DFT results

Calculations on an O atom (bonded to 3 Hf at 2.04 to 2.14 Å; 1.8 Å into the monoclinic HfO2 from the interface) in a stack of monoclinic HfO2(001) on amorphous SiO2 with HSE06 (remark: one small model of the interface) yield an intrinsic-atomic-orbital (IAO) charge of O (ground state) of -0.76 e.